Simulation summary

At the PBEsol level, the band of the bend of SiH bonded to three Si (4 modes per cell) beside the reacting site before the step SiHCl3(g) → SiHCl2* + Cl* (at two bonded surface atoms (bare Ge and bare Ge)) on otherwise H-covered Si(110) (1.3 nm² cell) (remark: not checked against measurements) shows an infrared intensity (per cell, field normal to the surface) of 1.9 km/mol. According to HSE06, a Si–N defect pair (SiZn–NO) in zincite (ZnO) (in its lowest form at each charge) (remark: not checked against measurements) has a change in formation energy at a hydrostatic volume change of -1.5% (charge +1, Fermi level at the valence band top) of -48 meV, a change in formation energy at a hydrostatic volume change of +1.5% (charge +1, Fermi level at the valence band top) of 43 meV, a change in formation energy at -2% biaxial strain in the (001) plane (charge +1, Fermi level at the valence band top) of -48 meV, a change in formation energy at +2% biaxial strain in the (001) plane (charge +1, Fermi level at the valence band top) of 50 meV, a change in formation energy at -1% strain under uniaxial stress along [100] in the most favourable orientation (charge +1, Fermi level at the valence band top) of 10 meV and a change in formation energy at +1% strain under uniaxial stress along [100] in the most favourable orientation (charge +1, Fermi level at the valence band top) of 23 meV.